Simulation summary

gas-phase reaction of the precursor Ir(hfac)(CO)2 with the co-reactant NH3, giving IrH(hfac)(NH2)(CO)2 by oxidative addition, hfac: hexafluoroacetylacetonate by ωB97X-D3(BJ) -> Hirshfeld atomic charge q(Ir) in the product 0.27 e